| Crystal | Space group | Theory | Remark | Result |
|---|---|---|---|---|
| C₅H₆ClN₃O | P2₁/c | hybrid DFT (HSE06) | - | calculated least direct gap 4.45 eV; calculated band gap with spin-orbit coupling 4.43 eV |
| TbNiSi₂ | Cmcm | DFT (r2SCAN) | - | elastic constant (C44) 94.6 GPa; elastic constant (C55) 73.8 GPa; elastic constant (C66) 85.6 GPa |
| C16H22Fe3N2O20P4 | P-1 | r2SCAN+rVV10 | - | mean Bader charge (N) -1.35 e; mean Bader charge (H) 0.35 e; mean Bader charge (Fe) 1.54 e; mean Bader charge (C) 0.26 e; mean Bader charge (P) 3.61 e; mean Bader charge (O) -1.40 e |
| Ni₂Si | P4/nmm | DFT (r2SCAN) | - | permittivity at 633 nm (ε1) -1.1; permittivity at 633 nm (ε2) 19 |
| Ba₃CaS₄ | P4/mmm | r2SCAN+rVV10 | - | elastic constant (C11) 83.7 GPa; elastic constant (C12) 43.9 GPa; elastic constant (C13) 17.9 GPa; elastic constant (C33) 112 GPa; elastic constant (C44) 20.3 GPa; elastic constant (C66) 45.9 GPa |
| Na₂Ca₃PaSe₆ | C2/m | r2SCAN+rVV10 shifted to the HSE06 gap | - | refractive index at long wavelengths 2.21; electronic permittivity 4.89; refractive index at 589 nm 2.31; birefringence at long wavelengths 0.037; birefringence at 589 nm 0.049; onset of direct absorption at 1 per μm 2.39 eV |
| TlVBr₂F | P4/mmm | r2SCAN+U+rVV10 shifted to the HSE06 gap | - | refractive index at long wavelengths 2.10; electronic permittivity 4.39; refractive index at 589 nm 2.17; birefringence at long wavelengths 0.075; birefringence at 589 nm 0.079; onset of direct absorption at 1 per μm 3.32 eV |
| Remeika phase Sr₃Rh₄Sn₁₃ | - | DFT (r2SCAN) | - | states at Fermi level with spin-orbit coupling 0.47 per eV per atom |
| RbBe₂ScCl₈ | R3̄ | r2SCAN+rVV10 | - | mean Bader basin volume (Rb) 27.8 Å³; mean Bader basin volume (Be) 1.8 Å³; mean Bader basin volume (Sc) 9.7 Å³; mean Bader basin volume (Cl) 29.5 Å³ |
| Y2ZrIr3 | P63/mmc | DFT (r2SCAN) | - | permittivity at 633 nm (ε1) -0.02; permittivity at 633 nm (ε2) 25 |
| CsCaErBr₆ | P312 | hybrid DFT (HSE06) | 4f levels left out | calculated least direct gap 6.06 eV |
| C₁₃H₁₈N₂O₃Sn | P1̄ | r2SCAN+rVV10 | - | mean Bader basin volume (N) 14.1 Å³; mean Bader basin volume (H) 6.5 Å³; mean Bader basin volume (Sn) 13.1 Å³; mean Bader basin volume (C) 9.7 Å³; mean Bader basin volume (O) 14.0 Å³ |
| Mg3NbFe8 | R3m | DFT (r2SCAN) | - | site moments (Nb) -1.17 μB |
| Ni₅V₂O₈(OH)₄ | C2/m | r2SCAN+U | - | volume 9.4 Å³/atom |
| C₅H₁₀Cl₃MoO₂ | P1̄ | hybrid DFT (HSE06) | - | calculated band gap 2.80 eV |
| FrVS₂ | C2/c | DFT (r2SCAN) | - | r2SCAN gap without the coupling 0.40 eV |